First-principles data

Task: estimate the HSE06 on r²SCAN geometries result for an O atom (bonded to 1 In, 1 Ga and 1 Zn; 3.03 Å from the defect) at an O vacancy holding two H (charge +2; as one H on metal and a hydroxyl; the missing O was bonded to 1 In, 1 Ga and 1 Zn; nearest metals Zn at 1.9 Å, Ga at 2.0 Å, In at 2.5 Å, Ga at 2.7 Å and Ga at 3.1 Å) in a-InGaZnO4 (remark: such values missed their lab check; a learned potential made the glass).
Answer: ¹⁷O quadrupole coupling C_Q (eQV_zz/h) -4.00 MHz